Simulation summary

We ran r²SCAN-L on Y₃GaN (space group Pm3̄m, no. 221) and found that its electronic density of states near the Fermi level (within about 0.2 eV) is 0.383 states/eV per atom.

When BaPdInSi₂ (space group I4mm, no. 107) is calculated with hybrid DFT (HSE06), the electronic density of states near the Fermi level (within about 0.2 eV) is 0.287 states/eV per atom.

We ran hybrid DFT (HSE06) on Cu2In (space group C2/c) (+1.2% biaxial strain in the (010) plane) and found that its electronic density of states near the Fermi level (within about 0.2 eV) is 0.250 states/eV per atom, its strain energy is 1.747 meV/atom and its average in-plane stress (tensile positive) is 1.471 GPa.

When CoAg₅ (space group Cmmm, no. 65) is calculated with vdW-DF-cx (remark: not the ground state), the electronic density of states near the Fermi level (within about 0.2 eV) is 0.968 states/eV per atom, the spin polarisation in the vicinity of the Fermi level is -71.76 % and the largest local magnetic moment (spin contribution) is 1.697 μ_B.

When Au2Sn (space group I4/mmm) is calculated with vdW-DF3-opt2, the electronic density of states near the Fermi level (within about 0.2 eV) is 0.278 states/eV per atom.

We ran SCAN on Hf₃WAl₂ (space group P3̄m1, no. 164) and found that its electronic density of states near the Fermi level (within about 0.2 eV) is 0.244 states/eV per atom.

When CrNi₅ (space group Cmmm, no. 65) (constrained to the WNi₅ lattice) is calculated with DFT-LDA, the electronic density of states near the Fermi level (within about 0.2 eV) is 1.658 states/eV per atom, the spin polarisation in the vicinity of the Fermi level is 30.11 % and the largest local magnetic moment (spin contribution) is 1.406 μ_B.

When IrPt₃ (space group I4/mmm, no. 139) is calculated with DFT-LDA, the electronic density of states near the Fermi level (within about 0.2 eV) is 1.603 states/eV per atom and the mean Fermi velocity ⟨v_F⟩ is 3.471 10⁵ m/s.

When Pd₂AuIn (space group P4/mmm, no. 123) is calculated with DFT (PBEsol), the electronic density of states near the Fermi level (within about 0.2 eV) is 0.176 states/eV per atom, the mean Fermi velocity ⟨v_F⟩ is 6.343 10⁵ m/s, the VRH shear modulus G is 62.40 GPa, the E_VRH is 166.5 GPa, the stiffness matrix element C11 is 229.6 GPa and the stiffness matrix element C12 is 127.0 GPa.

We ran r²SCAN+rVV10+SOC on TaW₂Ti (space group C2/m, no. 12) and found that its electronic density of states near the Fermi level (within about 0.2 eV) is 1.045 states/eV per atom and its mean Fermi velocity ⟨v_F⟩ is 4.424 10⁵ m/s.

We ran LAK on ZrNi2Sn (space group Fm-3m) and found that its electronic density of states near the Fermi level (within about 0.2 eV) is 0.565 states/eV per atom and its mean Fermi velocity ⟨v_F⟩ is 3.682 10⁵ m/s.

When CuAl (space group P4₂/mmc, no. 131) (constrained to the AgAl lattice) is calculated with DFT (PBEsol), the electronic density of states near the Fermi level (within about 0.2 eV) is 0.319 states/eV per atom.

When Nb₃Rh (space group Pm3̄n, no. 223) (uniaxially strained by -1% along [110]) is calculated with r²SCAN+SOC, the electronic density of states near the Fermi level (within about 0.2 eV) is 0.662 states/eV per atom, the strain energy is 1.203 meV/atom and the longitudinal stress in uniaxial tension (+) or compression (−) is -2.199 GPa.

When IrCu5 (space group R32) is calculated with hybrid DFT (HSE06), the electronic density of states near the Fermi level (within about 0.2 eV) is 0.296 states/eV per atom.

We ran DFT (r2SCAN) on MnFe₂ZnN (space group P4/mmm, no. 123) (+1% (110) biaxial strain) and found that its electronic density of states near the Fermi level (within about 0.2 eV) is 0.451 states/eV per atom, its spin polarisation in the vicinity of the Fermi level is -66.57 %, its largest local magnetic moment (spin contribution) is 3.260 μ_B, its strain energy is 2.099 meV/atom and its average in-plane stress (tensile positive) is 2.937 GPa.

When Cr₂Ir (space group Cmcm, no. 63) (+3.38% [100]/[010] shear strain) is calculated with r²SCAN+rVV10+SOC, the electronic density of states near the Fermi level (within about 0.2 eV) is 1.032 states/eV per atom, the strain energy is 6.632 meV/atom and the shear stress σ_s is 5.032 GPa.